DFT results

Ni2CoTi in #123, Al(Co), 1-in-8 replacement; PET-OMat-S (machine-learned potential); substitution energy: -0.61 eV